Al2Mn (space group P4/mmm) was studied in PET-OMat-S (machine-learned potential), where its volume equals 16 Å³/atom. Ni5Zn (space group R32) was studied in PET-OMat-S (machine-learned potential), where its lowest optical phonon at the zone centre (negative if imaginary) equals 123.1 cm⁻¹. Ag3Au2 (space group Immm) (+1.8% shear strain between [010] and [100]) was studied in PBEsol, where its density of states within about 0.2 eV of the Fermi level equals 0.242 states/eV per atom, its energy relative to the unstrained cell equals 0.804 meV/atom and its shear stress equals 0.860 GPa. Within vdW-DF-cx, HfPtO4 (space group Cmmm) (started as Cmmm) (remark: doubtful: it includes the strain energy of another functional's geometry) is found to have an energy relative to the I41md structure of -23.47 meV/atom.